## Co2Pd in P-3m1
r²SCAN results
Co 3d PDOS per atom integrated over occupied states: 7.7
cobalt 3d band centre (filled states only, Fermi level at zero): -2.71 eV
Pd 4d PDOS per atom integrated over occupied states: 9.3
palladium 4d band centre (filled states only, Fermi level at zero): -3.47 eV

## MgMnSc2O6 in R-3
r²SCAN+U results
Mn 3d PDOS per atom integrated over occupied states: 4.8
Mn 3d-band center vs. VBM (occupied states): -3.56 eV
Sc 3d PDOS per atom integrated over occupied states: 1.2
Sc 3d-band center vs. VBM (occupied states): -2.43 eV
O 2p PDOS per atom integrated over occupied states: 5.1
O 2p-band center vs. VBM (occupied states): -2.07 eV

## Ca2GaBiP in P21/m
r²SCAN+rVV10 results
Ga 4s PDOS per atom integrated over occupied states: 1.3
gallium 4s band centre (filled states only, Fermi level at zero): -6.84 eV
Ga 4p PDOS per atom integrated over occupied states: 2.4
Bi 6s PDOS per atom integrated over occupied states: 1.7
bismuth 6s band centre (filled states only, Fermi level at zero): -11.03 eV
Bi 6p PDOS per atom integrated over occupied states: 4.0

## CsBa2Al2F11 (cesium barium aluminum fluoride) in I4/mmm, No. 139
r²SCAN results
F 2p PDOS per atom integrated over occupied states: 5.7
F 2p-band center vs. VBM (occupied states): -1.34 eV

## PbLuAuS3 (lead lutetium gold sulfide) in Cmcm, No. 63
r²SCAN results
Au 5d PDOS per atom integrated over occupied states: 9.5
Au 5d-band center vs. VBM (occupied states): -3.74 eV
S 3p PDOS per atom integrated over occupied states: 4.7
S 3p-band center vs. VBM (occupied states): -2.59 eV

## SrMgIr2Ga2 intermetallic in P-3m1, No. 164
r²SCAN results
Ir 5d PDOS per atom integrated over occupied states: 8.4
iridium 5d band centre (filled states only, Fermi level at zero): -2.25 eV
Ga 4s PDOS per atom integrated over occupied states: 1.4
gallium 4s band centre (filled states only, Fermi level at zero): -6.61 eV
Ga 4p PDOS per atom integrated over occupied states: 2.5
gallium 4p band centre (filled states only, Fermi level at zero): -2.87 eV

## Sc3PtAl3Sn2 in P-62m
r²SCAN results
Sn 5s PDOS per atom integrated over occupied states: 1.3
tin 5s band centre (filled states only, Fermi level at zero): -8.50 eV
Sn 5p PDOS per atom integrated over occupied states: 3.2
tin 5p band centre (filled states only, Fermi level at zero): -3.34 eV

## Hf4Zr2In3C3 (hafnium zirconium indium carbide) in C2/c, No. 15
r²SCAN results
Hf 5d PDOS per atom integrated over occupied states: 2.9
hafnium 5d band centre (filled states only, Fermi level at zero): -2.69 eV
Zr 4d PDOS per atom integrated over occupied states: 2.9
zirconium 4d band centre (filled states only, Fermi level at zero): -2.50 eV
In 5s PDOS per atom integrated over occupied states: 1.2
indium 5s band centre (filled states only, Fermi level at zero): -5.35 eV

## NbNi4Au intermetallic in F-43m, No. 216
r²SCAN results
Nb 4d PDOS per atom integrated over occupied states: 4.4
niobium 4d band centre (filled states only, Fermi level at zero): -3.23 eV
Ni 3d PDOS per atom integrated over occupied states: 8.9
nickel 3d band centre (filled states only, Fermi level at zero): -2.19 eV
Au 5d PDOS per atom integrated over occupied states: 9.6
gold 5d band centre (filled states only, Fermi level at zero): -5.53 eV

## KNa2InCl4 (potassium sodium indium chloride) in P2/m, No. 10
r²SCAN+rVV10 results
K 3p PDOS per atom integrated over occupied states: 6.0
K 3p-band center vs. VBM (occupied states): -12.82 eV
In 5s PDOS per atom integrated over occupied states: 1.9
In 5s-band center vs. VBM (occupied states): -2.13 eV
In 5p PDOS per atom integrated over occupied states: 0.8
Cl 3p PDOS per atom integrated over occupied states: 5.7

## MgTaCo4 in F-43m
r²SCAN results
Ta 5d PDOS per atom integrated over occupied states: 4.3
tantalum 5d band centre (filled states only, Fermi level at zero): -2.88 eV
Co 3d PDOS per atom integrated over occupied states: 7.8
cobalt 3d band centre (filled states only, Fermi level at zero): -2.69 eV

## Sc2HfB6 in P6/mmm
r²SCAN results
Sc 3d PDOS per atom integrated over occupied states: 1.8
scandium 3d band centre (filled states only, Fermi level at zero): -2.68 eV
Hf 5d PDOS per atom integrated over occupied states: 2.9
hafnium 5d band centre (filled states only, Fermi level at zero): -3.29 eV
B 2p PDOS per atom integrated over occupied states: 2.5
boron 2p band centre (filled states only, Fermi level at zero): -3.90 eV

## Ti5MoSn2 in I4/mmm
r²SCAN results
Sn 5p PDOS per atom integrated over occupied states: 3.1
tin 5p band centre (filled states only, Fermi level at zero): -3.24 eV

## C11H16BrN in P2_1, No. 4
r²SCAN+rVV10 results
Br 4p PDOS per atom integrated over occupied states: 5.7
Br 4p-band center vs. VBM (occupied states): -0.19 eV

## Fe1 S1 Te1 in Pmn2_1, No. 31
r²SCAN results
S 3p PDOS per atom integrated over occupied states: 4.5
S 3p-band center vs. VBM (occupied states): -4.39 eV

## Ba2Au4AlGe3 (barium gold aluminum germanide) in P-4m2, No. 115
r²SCAN results
Ba 5p PDOS per atom integrated over occupied states: 6.0
barium 5p band centre (filled states only, Fermi level at zero): -13.35 eV
Au 5d PDOS per atom integrated over occupied states: 9.6
gold 5d band centre (filled states only, Fermi level at zero): -4.98 eV
Al 3p PDOS per atom integrated over occupied states: 2.3
aluminum 3p band centre (filled states only, Fermi level at zero): -3.17 eV

## Ca4Ni in Ibam
r²SCAN results
Ni 3d PDOS per atom integrated over occupied states: 9.2
nickel 3d band centre (filled states only, Fermi level at zero): -1.55 eV

## C1 Cl2 N2 Sr1 Yb1 in Cm, No. 8
r²SCAN results
Yb 5d PDOS per atom integrated over occupied states: 0.9
Yb 5d-band center vs. VBM (occupied states): -6.81 eV
Yb 4f PDOS per atom integrated over occupied states: 13.9
Yb 4f-band center vs. VBM (occupied states): -0.08 eV
C 2p PDOS per atom integrated over occupied states: 1.9
C 2p-band center vs. VBM (occupied states): -8.26 eV

## Ba6Au2S in Pnnm
r²SCAN results
Ba 5p PDOS per atom integrated over occupied states: 6.0
barium 5p band centre (filled states only, Fermi level at zero): -14.62 eV
Au 5d PDOS per atom integrated over occupied states: 9.8
gold 5d band centre (filled states only, Fermi level at zero): -4.79 eV
S 3p PDOS per atom integrated over occupied states: 5.5
sulfur 3p band centre (filled states only, Fermi level at zero): -3.70 eV

## Cs3AuGe4 in Pmmn
r²SCAN results
Cs 5p PDOS per atom integrated over occupied states: 6.0
Cs 5p-band center vs. VBM (occupied states): -9.60 eV
Au 5d PDOS per atom integrated over occupied states: 9.7
Au 5d-band center vs. VBM (occupied states): -3.95 eV
Ge 4s PDOS per atom integrated over occupied states: 1.6
Ge 4s-band center vs. VBM (occupied states): -7.08 eV

## RbSrZnBr5 (rubidium strontium zinc bromide) in C2/c, No. 15
r²SCAN+rVV10 results
Rb 4p PDOS per atom integrated over occupied states: 6.0
Rb 4p-band center vs. VBM (occupied states): -8.91 eV
Zn 3d PDOS per atom integrated over occupied states: 10
Zn 3d-band center vs. VBM (occupied states): -5.20 eV
Br 4p PDOS per atom integrated over occupied states: 5.7
Br 4p-band center vs. VBM (occupied states): -0.98 eV

## HfTi2Ga2 intermetallic in P4/mbm, No. 127
r²SCAN results
Hf 5d PDOS per atom integrated over occupied states: 3.0
hafnium 5d band centre (filled states only, Fermi level at zero): -1.48 eV
Ti 3d PDOS per atom integrated over occupied states: 2.9
titanium 3d band centre (filled states only, Fermi level at zero): -1.25 eV
Ga 4s PDOS per atom integrated over occupied states: 1.1
gallium 4s band centre (filled states only, Fermi level at zero): -6.76 eV

## D019 MoRh3 in P63/mmc
r²SCAN results
Mo 4d PDOS per atom integrated over occupied states: 5.1
molybdenum 4d band centre (filled states only, Fermi level at zero): -3.35 eV
Rh 4d PDOS per atom integrated over occupied states: 8.1
rhodium 4d band centre (filled states only, Fermi level at zero): -3.39 eV

## MgPd2Ga8 intermetallic in C2/m, No. 12
r²SCAN results
Pd 4d PDOS per atom integrated over occupied states: 9.3
palladium 4d band centre (filled states only, Fermi level at zero): -4.20 eV
Ga 4s PDOS per atom integrated over occupied states: 1.2
gallium 4s band centre (filled states only, Fermi level at zero): -6.26 eV
Ga 4p PDOS per atom integrated over occupied states: 2.0
gallium 4p band centre (filled states only, Fermi level at zero): -4.04 eV